Simulation summary

optB88-vdW//r2SCAN+rVV10 run on bare Mo(110) surface, reaction Mo(CO)6 → Mo(CO)5* + CO* at a full inhibitor layer of CF3COOH (bound by CF3COOH → C2OF3* + O* + ½ H2; 3.9 per nm²), A = 1.54 nm² per cell (remark: not checked against measurements; from a constrained structure, not a true saddle) finished: transition-state energy referenced to the reactants at infinite separation = 0.56 eV, barrier height measured from the adsorbed state = 1.31 eV, increase in TS energy caused by the inhibitor, relative to the uninhibited surface, each at its best site = 4.87 eV
r2SCAN+rVV10 run on bare W(110) surface, reaction HfI4 → HfI4* (between the inhibitors) at a full inhibitor layer of (dimethylamino)trimethylsilane (bound by SiMe3(NMe2) → SiC5H14N* + ½ H2; 2.0 per nm²), A = 1.48 nm² per cell (remark: not checked against measurements; the inhibitors move aside, over an unknown barrier; the top may be a constrained point on the way into the layer) finished: transition-state energy referenced to the reactants at infinite separation = -0.34 eV, barrier height measured from the adsorbed state = 0.12 eV
r2SCAN+rVV10 run on clean (100) surface of TiN, reaction [C5H7O2]* + HfCl4 → Cl* + [C5H7O2]HfCl3* at a full inhibitor layer of acetylacetone (enol) (bound by Hacac → C5H7O2* + ½ H2; 3.4 per nm²), less one molecule per cell,, A = 1.78 nm² per cell (remark: not checked against measurements; from a constrained structure, not a true saddle; the top may be a constrained point on the way into the layer) finished: transition-state energy referenced to the reactants at infinite separation = -0.61 eV
r2SCAN+rVV10 run on organosilicate glass (SiCOH) with one methyl group to each Si (modelled as Si22C22O33H66), reaction Si-O + HF → Si-F + H-O of one molecule with one Si-O bond, at one 1.63 Å bond picked as typical, with the attacked Si bonded to 3 O and 1 C, and the leaving O to 2 Si at an angle of 133° to the bond (remark: barely checked against measurements; the glass is a bond-switching model; probably about 0.2 eV too low, to judge by coupled cluster on molecules) finished: barrier height ΔE‡ relative to the infinitely separated molecule and glass = 0.87 eV, activation energy relative to the molecule's lowest-energy state next to the bond = 1.16 eV
rev-vdW-DF2//r2SCAN+rVV10 run on bare Ru(0001), reaction Ru(EtCp)2 → C14H17Ru* + H* (by C-H scission; Ru(EtCp)2 = bis(ethylcyclopentadienyl)ruthenium) at a full inhibitor layer of N,N-dimethylaniline (bound by PhNMe2 → C8H10N* + ½ H2; 1.9 per nm²), less one molecule per cell,, 1.57 nm² cell (remark: not checked against measurements; from a constrained structure, not a true saddle) finished: transition-state energy referenced to the reactants at infinite separation = -0.86 eV, increase in TS energy caused by the inhibitor, relative to the uninhibited surface, each at its best site = 0.97 eV
rev-vdW-DF2//r2SCAN+rVV10 run on amorphous SiO2 with 4.1×10¹⁴ OH/cm², reaction O-[C3H9Si]* + Hf(OiPr)4 → O-Hf(OiPr)3* + [C3H9Si]OiPr (Hf(OiPr)4 = tetraisopropoxohafnium) at a full inhibitor layer of (dimethylamino)trimethylsilane (bound by SiMe3(NMe2) + H* → SiC3H9* + C2H7N; 2.8 per nm²), A = 1.45 nm² per cell (remark: not checked against measurements; an unconfirmed saddle; one patch of a glass that a learned potential made; the slab has a lower form) finished: transition-state energy referenced to the reactants at infinite separation = 1.54 eV, barrier height measured from the adsorbed state = 2.30 eV
rev-vdW-DF2//r2SCAN+rVV10 run on amorphous Al2O3 with 7.2 OH per nm², reaction O-[C3H9Si]* + MoO2Cl2 → O-MoOCl2(O[C3H9Si])* at a full inhibitor layer of hexamethyldisilazane (bound by SiMe3(NHSiMe3) + H* → SiC3H9* + SiC3H11N; 2.7 per nm²), 1.11 nm² cell (remark: not checked against measurements; one patch of a glass that a learned potential made; the slab has a lower form) finished: transition-state energy referenced to the reactants at infinite separation = 0.93 eV, barrier height measured from the adsorbed state = 1.31 eV, energy of the adsorbed products relative to the separated reactants = -0.34 eV
r2SCAN+rVV10 run on bare Cu(111), reaction [C4H9S]* + CoCp2 → C5H5* + [C4H9S]Co(C5H5) (CoCp2 = bis(cyclopentadienyl)cobalt) at a full inhibitor layer of butanethiol (bound by BuSH → C4H9S* + ½ H2; 6.1 per nm²), less one molecule per cell,, 1.48 nm² cell (remark: not checked against measurements; a lower path may exist; an inhibitor lifts off the surface, over an unknown barrier; an unconfirmed saddle) finished: transition-state energy referenced to the reactants at infinite separation = 1.84 eV, barrier height measured from the adsorbed state = 2.46 eV
HSE06-D3(BJ)//r2SCAN+rVV10 run on amorphous HfO2 with 6.7×10¹⁴ OH/cm², reaction [C5H7O2]* + Hf(NEtMe)4 → NEtMe* + [C5H7O2]Hf(NEtMe)3* (Hf(NEtMe)4 = tetrakis(ethylmethylamido)hafnium) at a full inhibitor layer of acetylacetone (enol) (bound by Hacac + OH* → C5H7O2* + H2O; 3.3 per nm²), A = 1.19 nm² per cell (remark: not checked against measurements; a higher saddle may lie on the way; an unconfirmed saddle; one patch of a glass that a learned potential made) finished: transition-state energy referenced to the reactants at infinite separation = 1.83 eV
rev-vdW-DF2 on r2SCAN+rVV10 geometries run on hydrogenated amorphous silicon carbide (SiC:H) with 42% H (modelled as Si40C44H60), reaction Si-CH3 + HCl → Si-Cl + CH4 of one molecule with one Si-CH3 bond, at one 1.87 Å bond picked for a low transition state, with the attacked Si bonded to 1 H and 3 C, and the leaving C to 3 H and 1 Si at angles of 107°, 112° and 114° to the bond (remark: barely checked against measurements; the glass is a bond-switching model; probably about 0.2 eV too low, to judge by coupled cluster on molecules) finished: barrier height ΔE‡ relative to the infinitely separated molecule and glass = 0.86 eV, activation energy relative to the molecule's lowest-energy state next to the bond = 0.86 eV
r2SCAN+rVV10 run on a-Si3N4 surface bearing 4.3 NH2 groups and 4.3 NH groups per nm², reaction N-H* + Ru(tmm)(CO)3 → N-Ru(CO)3(tmm·H)* (Ru(tmm)(CO)3 = tricarbonyl(trimethylenemethane)ruthenium) at a full inhibitor layer of butanal (bound by butanal → C4H8O*; 0.9 per nm²), A = 1.16 nm² per cell (remark: not checked against measurements; from a constrained structure, not a true saddle; its edge-sharing tetrahedra may be unusually reactive; one patch of a glass that a learned potential made; the slab has a lower form; the true top may be higher) finished: transition-state energy referenced to the reactants at infinite separation = 0.22 eV, barrier height measured from the adsorbed state = 0.98 eV, increase in TS energy caused by the inhibitor, relative to the uninhibited surface, each at its best site = -0.15 eV
r2SCAN+rVV10 run on BSG oxide with a 4:15 B-to-Si atomic ratio (simulation cell Si30B8O72), reaction B-O + H2O → B-OH + H-O of one molecule with one B-O bond, min. found across such bonds (remark: barely checked against measurements; the glass is a bond-switching model; probably about 0.2 eV too low, to judge by coupled cluster on molecules) finished: barrier height ΔE‡ relative to the infinitely separated molecule and glass = 0.25 eV